compound  space group  system  method  remark  result
third transition state for cleavage of the Si–O bond in the SiO2 cluster model SiF3-OSi(OH)3 by OH⁻ in aqueous solution  -  6 further explicit waters, etchant at 1 mol/L, associative path; at this point: Si-O forms  B3LYP-D4/C-PCM  -  interatomic distance r(Si-O) for the bond to the departing group 1.697 Å; magnitude of the imaginary wavenumber 87 cm^-1; forming Si–O bond distance 2.924 Å; angle θ between the incipient bond and the bond to the leaving group (LG) 85 °
gaseous Ni(CO)2(thf)  -  name: dicarbonyl(tetrahydrofuran)nickel  G0W0@ωB97X-D3(BJ)//ωB97X-D3(BJ)  not checked against measurements  EB of occupied level 13 (numbered from the HOMO, degenerate levels grouped) 15.7 eV; EB of occupied level 14 (numbered from the HOMO, degenerate levels grouped) 15.8 eV; EB of occupied level 15 (numbered from the HOMO, degenerate levels grouped) 17.7 eV; EB of occupied level 16 (numbered from the HOMO, degenerate levels grouped) 17.9 eV; EB of occupied level 17 (numbered from the HOMO, degenerate levels grouped) 18.0 eV; EB of occupied level 18 (numbered from the HOMO, degenerate levels grouped) 18.2 eV
hydroxylated monoclinic HfO2(-111), with 2.3 terminal OH and 2.3 bridging OH per nm²  -  O atom (in C11H19O2; bonded to C, and to Hf of the surface; accepting an H bond from O; one of 2 alike) of reacted 2,2,6,6-tetramethyl-3,5-heptanedione (enol) (split into C11H19O2 (on Hf) and H (on O)), coverage 0.57 per nm²  PBEsol ΔSCF on r²SCAN+rVV10 geometries  its lab check passed, but had no case like this; other products may be lower  O 1s core ionization energy (relative to the vacuum level of the surface with no adsorbate, calibrated using one experimental peak) 536.72 eV; O 1s binding energy shift relative to the substrate peak 1.37 eV
gas-phase dissociative ionization e⁻ + SiCl3(NEt2) → SiCl3⁺ + NEt2 + 2 e⁻  -  -  CCSD(T)//ωB97X-D3(BJ)  not checked against measurements  0 K thermochemical limit for the reaction 12.09 eV
amorphous indium gallium zinc oxide with an atomic ratio of In:Ga:Zn = 2:1:2  -  In atom (bonded to 5 O; to 4 O without the defect; 2.66 Å from the defect) at interstitial H (charge +1; as a hydroxyl; nearest metals Zn at 2.4 Å, In at 2.7 Å, In at 2.7 Å, In at 2.8 Å and Zn at 2.9 Å)  DFT-r2SCAN  not checked against measurements; a learned potential made the glass; without the cell's charged background, about 0.2 eV higher per unit of positive charge; with the core hole its sign may differ  initial-state In 1s core-level shift (CLS) from the mean In binding energy in the defect-free film -0.16 eV; initial-state In 1s core-level binding energy shift relative to the same atom in the defect-free structure -0.17 eV
an extra Co atom in amorphous Si4O5N2  -  charge +2, Fermi level at mid-gap, mean over cells' lowest sites  HSE06 on r²SCAN geometries  not checked against measurements; a learned potential made the glass  solution energy referenced to the isolated Co atom -0.97 eV
V_O–2H complex near the interface of SiO2 on the polar Al0.25Ga0.75N faces  -  1.0 Å into the amorphous SiO2 from interface 1, the metal face, (0001), of Al0.25Ga0.75N against SiO2  HISS  one site in one model; not checked against measurements  Eb relative to 2 free H atoms (positive if bound), at fixed charge q = +1 5.14 eV; Eb relative to 2 free H atoms (positive if bound), at fixed charge q = 0 6.29 eV; binding energy relative to 2 free H atoms (positive if bound), Fermi level at the CBM of Al0.25Ga0.75N 6.03 eV
rutile titanium(IV) oxide  No. 136  Ir substitutional on Ti, charge 0, spin 1/2, about C2h symmetry, nucleus: O with 3 Ti at 1.94 to 1.98 Å, 4.57 Å from the atom with the most spin, mean of 4 alike  DFT-HSE06  -  isotropic ¹⁷O hyperfine constant A_iso -0.18 MHz; ¹⁷O anisotropic HFCC A_aniso (A∥ = A_iso + 2A_aniso) -0.42 MHz; ¹⁷O quadrupole coupling constant 1.68 MHz; η 0.87; spin density integrated over the atom's Voronoi cell 0.002 electrons; l = 1 component of the spin population in the atom's PAW sphere 0.002 electrons
Ru(CO)5_ads on ruthenium (0001)  -  -  detailed balance with unit sticking on RPBE//rev-vdW-DF2  the same calculation in rev-vdW-DF2 missed its lab check on binding energies; a ligand is bound by another atom than usual; some starts fell apart, so it may be short-lived  log10 k_des (s⁻¹) at 200 °C -3.3; log10 k_des (s⁻¹) at 300 °C 0.7; log10 k_des (s⁻¹) at 400 °C 3.5
NH2/NH-terminated β-Si3N4(0001) (6.0 NH2 nm⁻², 6.0 NH nm⁻²)  -  those unreacted N-H bonds that were held in place (19 per cell) around the step N-H* + Hf(MeCp)2Me(OMe) → N-Hf(MeCp)2(OMe)* + CH4, 1.5 nm² cell  finite-field PBEsol  not checked against measurements; each bond is taken as a local mode  summed IR stretch intensity (before the step, E ⊥ surface) 220 km/mol
reaction HF* + O* → OH* + F* on Rh(100)  -  -  rev-vdW-DF2  this method missed its lab check; a lower minimum lies just before the saddle; the saddle is mainly another motion than the bond's breaking; the top lies below the separated reactants or products  transition-state energy relative to the separately adsorbed reactants -0.04 eV
the aqueous cleavage of the Al-N bond of Al(OH)2(H2O)-NH2 (a cluster model of AlN) by HF  -  3 further explicit waters, etchant at 1 mol/L, a path on which the metal first binds the new group  DLPNO-CCSD(T)/CBS//B3LYP-D4 plus ωB97M-V/SMD solvation  this method missed its lab check; the metal has fewer neighbors than in many solids, so may react far more easily than its film; the metal may hold too few waters; ωB97M-V's barriers on metals are below measured ones  activation free energy at 25 °C (largest rise from the reactants or any earlier minimum) 34.9 kJ mol⁻¹; decadic logarithm of the Eyring–Polanyi rate per bond in s⁻¹ at 25 °C with etchant at 1 mol dm⁻³ 6.7